Calculated properties

Q: What does r²SCAN+rVV10 give for amorphous (ZnO)0.624(GeO2)0.237(In2O3)0.075(SnO2)0.065 (remark: a learned potential made the glass; this method failed its lab check; its conductivities tend to be low)?
A: The Allen–Feldman κ at 100 K is 0.438 W/(m·K), the Allen–Feldman κ at 150 K is 0.557 W/(m·K), the Allen–Feldman κ at 200 K is 0.634 W/(m·K), the Allen–Feldman κ at 250 K is 0.684 W/(m·K), the Allen–Feldman κ at 400 K is 0.762 W/(m·K) and the Allen–Feldman κ at 500 K is 0.785 W/(m·K).

Task: estimate the r²SCAN+rVV10 result for amorphous (SiO2)0.438(TiO2)0.379(Nb2O5)0.183 (remark: a learned potential made the glass; this method failed its lab check; its conductivities tend to be low).
Answer: Allen–Feldman κ at 100 K 0.433 W/(m·K), Allen–Feldman κ at 150 K 0.591 W/(m·K), Allen–Feldman κ at 200 K 0.702 W/(m·K), Allen–Feldman κ at 250 K 0.784 W/(m·K), Allen–Feldman κ at 400 K 0.930 W/(m·K) and Allen–Feldman κ at 500 K 0.981 W/(m·K)

Q: What does r²SCAN+rVV10 give for amorphous (ZrO2)0.573(SiO2)0.385(La2O3)0.042 (remark: a learned potential made the glass; this method failed its lab check; its conductivities tend to be low)?
A: The Allen–Feldman κ at 600 K is 0.975 W/(m·K).

Task: estimate the r²SCAN+rVV10 result for amorphous (SiO2)0.817(P2O5)0.095(B2O3)0.089 (remark: a learned potential made the glass; the cells have voids; this method failed its lab check; its conductivities tend to be low).
Answer: Allen–Feldman κ at 100 K 0.396 W/(m·K), Allen–Feldman κ at 150 K 0.546 W/(m·K), Allen–Feldman κ at 200 K 0.653 W/(m·K), Allen–Feldman κ at 250 K 0.732 W/(m·K), Allen–Feldman κ at 400 K 0.875 W/(m·K) and Allen–Feldman κ at 500 K 0.929 W/(m·K)

Task: estimate the r²SCAN+rVV10 result for amorphous Al68Mg23B9 oxynitride with 9% N (remark: a learned potential made the glass; this method failed its lab check; its conductivities tend to be low).
Answer: Allen–Feldman κ at 600 K 1.67 W/(m·K)

Task: estimate the r²SCAN+rVV10 result for amorphous Ge34As21Se45 (remark: a learned potential made the glass; this method failed its lab check; its conductivities tend to be low).
Answer: Allen–Feldman κ at 100 K 0.150 W/(m·K), Allen–Feldman κ at 150 K 0.161 W/(m·K), Allen–Feldman κ at 200 K 0.165 W/(m·K), Allen–Feldman κ at 250 K 0.168 W/(m·K), Allen–Feldman κ at 400 K 0.171 W/(m·K) and Allen–Feldman κ at 500 K 0.171 W/(m·K)

Q: What does r²SCAN+rVV10 give for amorphous (Nb2O5)0.46(TiO2)0.54 (remark: a learned potential made the glass; this method failed its lab check; its conductivities tend to be low)?
A: The Allen–Feldman κ at 100 K is 0.449 W/(m·K), the Allen–Feldman κ at 150 K is 0.627 W/(m·K), the Allen–Feldman κ at 200 K is 0.754 W/(m·K), the Allen–Feldman κ at 250 K is 0.846 W/(m·K), the Allen–Feldman κ at 400 K is 1.00 W/(m·K) and the Allen–Feldman κ at 500 K is 1.05 W/(m·K).

Q: What does r²SCAN+rVV10 give for amorphous Ge16Te34Se50 (remark: a learned potential made the glass; this method failed its lab check; its conductivities tend to be low)?
A: The Allen–Feldman κ at 600 K is 0.130 W/(m·K).

Q: What does r²SCAN+rVV10 give for amorphous Ga30Ge25Te12Se33 (remark: a learned potential made the glass; this method failed its lab check; its conductivities tend to be low)?
A: The Allen–Feldman κ at 600 K is 0.229 W/(m·K).

Q: What does r²SCAN+rVV10 give for amorphous Sb42As11Se47 (remark: a learned potential made the glass; this method failed its lab check; its conductivities tend to be low)?
A: The Allen–Feldman κ at 100 K is 0.156 W/(m·K), the Allen–Feldman κ at 150 K is 0.166 W/(m·K), the Allen–Feldman κ at 200 K is 0.170 W/(m·K), the Allen–Feldman κ at 250 K is 0.172 W/(m·K), the Allen–Feldman κ at 400 K is 0.174 W/(m·K) and the Allen–Feldman κ at 500 K is 0.175 W/(m·K).

Task: estimate the r²SCAN+rVV10 result for amorphous (ZrO2)0.61(TiO2)0.39 (remark: a learned potential made the glass; this method failed its lab check; its conductivities tend to be low).
Answer: Allen–Feldman κ at 100 K 0.490 W/(m·K), Allen–Feldman κ at 150 K 0.720 W/(m·K), Allen–Feldman κ at 200 K 0.887 W/(m·K), Allen–Feldman κ at 250 K 1.01 W/(m·K), Allen–Feldman κ at 400 K 1.19 W/(m·K) and Allen–Feldman κ at 500 K 1.25 W/(m·K)

Q: What does r²SCAN+rVV10 give for amorphous Zr64Ti8Nb6Te22 oxide (remark: a learned potential made the glass; this method failed its lab check; its conductivities tend to be low)?
A: The Allen–Feldman κ at 600 K is 0.999 W/(m·K).

Q: What does r²SCAN+rVV10 give for amorphous (SiO2)0.851(ZrO2)0.123(La2O3)0.026 (remark: a learned potential made the glass; this method failed its lab check; its conductivities tend to be low)?
A: The Allen–Feldman κ at 600 K is 0.948 W/(m·K).

Q: What does r²SCAN+rVV10 give for amorphous Ge19Te26Se55 (remark: a learned potential made the glass; this method failed its lab check; its conductivities tend to be low)?
A: The Allen–Feldman κ at 600 K is 0.129 W/(m·K).

Task: estimate the r²SCAN+rVV10 result for amorphous (ZrO2)0.624(Ta2O5)0.156(TiO2)0.22 (remark: a learned potential made the glass; this method failed its lab check; its conductivities tend to be low).
Answer: Allen–Feldman κ at 600 K 1.08 W/(m·K)

Q: What does r²SCAN+rVV10 give for amorphous La0.5Al0.4Hf0.1O0.926N0.416 (remark: a learned potential made the glass; this method failed its lab check; its conductivities tend to be low)?
A: The Allen–Feldman κ at 600 K is 0.855 W/(m·K).